First-principles data

formula; case; method; remark; reduction of the lattice thermal conductivity at 300 K [%]; added thermal resistivity at 300 K [m K/kW]
4H-SiC; substitutional Zn impurity at the Si site (Zn(Si)), 4H polytype, hexagonal (h) Si site, neutral, 2 unpaired electrons, 1e20 defects/cm³, averaged over directions; HSE06 (partly with r2SCAN force constants) + T-matrix and Boltzmann transport; "the same calculation in r2SCAN missed its lab check; leaves out scattering by the defect's spin or reorientation; rough, as its electronic state depends on the k-points"; 64; 3.8